DFT results

* WC-type vanadium nitride: PET-MAD-S 1.6 (machine-learned potential) formation energy -1.4 eV/atom; vs measured: VN (B1, Fm-3m): formation enthalpy = -217.3 kJ/mol
* monoclinic K2ThI2Br4 in C2/m, no. 12: rVV10 formation energy -1.9 eV/atom
* tetragonal InAl3P2As2 in P-4m2, no. 115, +1% uniaxial strain along [110]: GFN1-xTB (tight binding) energy relative to the unstrained cell 0.331 meV/atom, uniaxial stress, positive in tension 0.492 GPa
* trigonal TaRu4CN4 in P3m1, no. 156: hybrid DFT (HSE06) density of states within about 0.2 eV of the Fermi level 0.531 states/eV per atom
* SrAl2C2 in P-3m1, +1.6% biaxial strain in the (0001) plane: DFT-PBEsol energy relative to the unstrained cell 6.210 meV/atom, mean in-plane stress, positive in tension 4.480 GPa
* rhombohedral Cd2Zn3Se3Te2 in R3m, no. 160: DFT-PBEsol bulk modulus 52 GPa
* tetragonal Ni2AuCd in P4/mmm, no. 123, +1% uniaxial strain along [100], other dimensions held: DFT (LDA) density of states within about 0.2 eV of the Fermi level 0.719 states/eV per atom, mean Fermi velocity 3.530 10⁵ m/s, energy relative to the unstrained cell 1.035 meV/atom, uniaxial stress, positive in tension 2.575 GPa
* tetragonal BaSr2Zn in I4/mmm, no. 139: DFT-PBEsol (remark: without LO-TO splitting) highest zone-center phonon frequency 110 cm-1
* tetragonal LiIn2SbTe2 in I-4m2, no. 119, +1.5% biaxial strain in the (110) plane, other dimensions held: DFT-PBEsol (remark: without LO-TO splitting) highest zone-center phonon frequency 308 cm-1
* Pt2Mo-type MoNi2, -4.5% biaxial strain in the (001) plane: r2SCAN+rVV10 density of states within about 0.2 eV of the Fermi level 0.602 states/eV per atom, mean Fermi velocity 4.307 10⁵ m/s, energy relative to the unstrained cell 73.14 meV/atom, mean in-plane stress, positive in tension -21.68 GPa
* Ir4Tl4AlB in C2/m: DFT (r2SCAN) mean distance from the Tl site to its 9 nearest neighbours 3.012 Å
* trigonal Ta2Ti2CN in P-3m1, no. 164: r2SCAN+SOC density of states within about 0.2 eV of the Fermi level 0.591 states/eV per atom
* TiNb2Au9 in P-3m1: DFT-PBEsol lowest optical phonon at the zone centre (negative if imaginary) 27.92 cm⁻¹
* cubic Al4PN3 in Pm-3m, no. 221: DFT (LDA) (remark: doubtful: the cell and its end members may not have kept one structure) energy of mixing from AlN and AlP in the Fm-3m structure 570.4 meV/atom
* FrRbAg2Te2 in P-3m1, +2.25% shear strain between [11-20] and [1-100]: hybrid DFT (HSE06) (remark: without LO-TO splitting) highest zone-center phonon frequency 128 cm-1
* tetragonal Mg2SSe in I-42d, no. 122: WC calculated smallest direct gap 2.809 eV
* tetragonal Hg3WN4 in I-42m, no. 121: DFT (r2SCAN) density 10.80 g/cm³, mean distance to the nearest neighbour 2.043 Å, lattice constant a 5.093 Å, lattice constant c 9.981 Å, mean distance from the Hg site to its 4 nearest neighbours 2.312 Å
* tetragonal Pt2Ni2AgIrAl6 in I4mm, no. 107: hybrid DFT (HSE06) density of states within about 0.4 eV of the Fermi level 0.242 states/eV per atom, highest zone-centre vibration of the computed cell 362.6 cm⁻¹
* orthorhombic Ca3Y2LuRh6 in Cmmm, no. 65: DFT-PBEsol density of states within about 0.4 eV of the Fermi level 0.394 states/eV per atom, shear modulus (Hill average) 40.50 GPa, Young's modulus (Hill average) 106.2 GPa, highest zone-centre vibration of the computed cell 246.9 cm⁻¹, energy of mixing from CaYRh2 and CaLuRh2 in the P4/mmm structure 1.194 meV/atom, Poisson's ratio (Hill average) 0.311
* rhombohedral CsKNb2O6 in R3m, no. 160: optPBE-vdW formation energy -2.7 eV/atom
* trigonal Ba3ZrSnPbO9 in P3m1, no. 156: DFT (r2SCAN) (remark: doubtful) hole mass (harmonic mean over directions) 1.200 m_e
* rhombohedral GaAl3BAs5 in R3m, no. 160, -1.5% biaxial strain in the (0001) plane: DFT (r2SCAN) (remark: without LO-TO splitting) highest zone-center phonon frequency 643 cm-1
* tetragonal YHfInAl in P4mm, no. 99: DFT (r2SCAN) density 7.713 g/cm³, mean distance to the nearest neighbour 3.047 Å, lattice constant a 3.169 Å, lattice constant c 8.771 Å, mean distance from the Hf site to its 8 nearest neighbours 3.048 Å
* orthorhombic Ag2CdGeS2Se2 in Fmm2, no. 42: DFT (r2SCAN) density 5.242 g/cm³, mean distance to the nearest neighbour 2.392 Å, lattice constant a 8.023 Å, lattice constant b 8.248 Å, lattice constant c 11.93 Å, mean distance from the Cd site to its 4 nearest neighbours 2.628 Å
* tetragonal RbKNa2Se2 in P4mm, no. 99: DFT (r2SCAN) static dielectric constant 8
* rhombohedral Lu3S2 in R-3m, no. 166: DFT (r2SCAN) calculated band gap 0.0 eV
* monoclinic Ge4Sn2S4TeSe in Cm, no. 8: DFT-PBEsol volume 22 Å³/atom
* monoclinic WHfSi2 in P2_1/m, no. 11: optPBE-vdW density of states within about 0.2 eV of the Fermi level 0.327 states/eV per atom
* La2CSe in P63/mmc: mBEEF hole mass (harmonic mean over directions) 0.706 m_e
* Ca2PI in R3m: DFT-PBEsol mean electron effective mass 0.59 m_e
* BaMgAu2Zn2 in C2/m: SOGGA volume 22 Å³/atom
* tetragonal KAgH2F4 in I422, no. 97: mBEEF volume 13 Å³/atom